Computed values

Formula	System	Functional	Remark	Result
reactant complex of the gas-phase protolysis Mo(N(CH3)2)4 + HCOOH → Mo(N(CH3)2)3(HCOO) + HN(CH3)2	singlet	ωB97X-D3(BJ)	-	H–N distance (bond formed in the reaction) 1.66 Å; Mayer bond order for the hydrogen–nitrogen bond established in the course of the reaction 0.14
gas-phase addition MoO2(C5H7O2)2 + N2H4 → MoO(NH2NH)(C5H7O2)2(OH)	acac: acetylacetonate	ωB97X-D3(BJ)	-	interatomic distance of the former H–N bond in the product 4.20 Å; Mayer bond order of the broken H-N bond in the product 0.00; r_Mo–N (new bond, product geometry) 2.04 Å; BO_Mayer(Mo–N) of the new bond in the product 1.70; r_H–O (new bond, product geometry) 0.97 Å; BO_Mayer(H–O) of the new bond in the product 0.94
transition state of the gas-phase protolysis Rh(Me-amd)(CO)2 + CH3SH → Rh(CH3S)(CO)2 + HMe-amd	singlet path; HMe-amd: N,N'-dimethylacetamidine, Me-amd: N,N'-dimethylacetamidinate	ωB97X-D3(BJ)	-	incipient H–N bond distance 2.62 Å; MBO of the forming H–N bond 0.00
gas-phase reaction Ru(dmbd)(CO)2 + Si(NH2)4 → RuH(NHSi(NH2)3)(dmbd)(CO)2	second reactant: a molecular model of an amino group; surface modeled: silicon nitride; dmbd: 2,3-dimethylbutadiene	ωB97X-D3(BJ)	the new group bends back onto the metal, which a surface may not allow	interatomic distance of the former H–N bond in the product 2.58 Å; Mayer bond order of the broken H-N bond in the product 0.00